Task: estimate the ωB97M-V/SMD//B3LYP-D4 with no outer waters result for the aqueous conversion of [In(C2H3N)(H2O)5]³⁺ (octahedral, singlet, ligand bound by 1 N) to [In(C2H3N)(H2O)6]³⁺ (pentagonal bipyramidal, singlet, ligand bound by 1 N) (balanced by liquid water; ligand, in any protonation state: acetonitrile) (remark: not checked against measurements).
Answer: standard Gibbs free energy change at 25 °C 18.8 kJ/mol

Task: estimate the r2SCAN-D4/SMD//B3LYP-D4 with no outer waters result for the aqueous conversion of [Mn(C3H4N2)(OH)(H2O)4]⁺ (octahedral, sextet, ligand bound by 1 ring N, protonated at ring N) to [Mn(C3H4N2)(OH)(H2O)3]⁺ (trigonal bipyramidal, sextet, ligand bound by 1 ring N, protonated at ring N) (balanced by liquid water; ligand, in any protonation state: pyrazole) (remark: not checked against measurements).
Answer: standard Gibbs free energy change at 25 °C 5.0 kJ/mol

Task: estimate the LC-ωPBE-D3(BJ)/SMD//B3LYP-D4 with no outer waters result for the aqueous conversion of [Ce(C2H4NO2)(H2O)7]²⁺ (tricapped trigonal prismatic, doublet, ligand bound by 2 carboxyl O) to [Ce(C2H4NO2)(H2O)6]²⁺ (dodecahedral, doublet, ligand bound by 1 amine N and 1 carboxyl O) (balanced by liquid water; ligand, in any protonation state: glycinate) (remark: not checked against measurements).
Answer: standard Gibbs free energy change at 25 °C -13.9 kJ/mol

Task: estimate the PBE0-D3(BJ)/SMD//B3LYP-D4 with no outer waters result for the aqueous conversion of [Cu(OH)3(H2O)]⁻ (square planar, doublet) to [Cu(OH)3]⁻ (T-shaped, doublet) (balanced by liquid water) (remark: not checked against measurements).
Answer: standard Gibbs free energy change at 25 °C -3.5 kJ/mol